DFT-HSE06 gives a defect pair of substitutional carbon on the oxygen site and substitutional titanium on the zirconium site (CO–TiZr) in monoclinic ZrO₂ in No. 14 (charge +1, spin 1/2, on the O site with 3 Zr at a mean 2.09 Å, about C1 symmetry, nucleus: Zr with 6 O at 2.04 to 2.28 Å and 1 C at 2.39 Å, 2.39 Å from the atom with the most spin) (remark: hardly checked against measurements for such a metal; this charge is never the stable one; the isotropic part lacks core polarization) an axial hyperfine parameter b of ⁹¹Zr (defined by A∥ = a + 2b) of -2.69 MHz.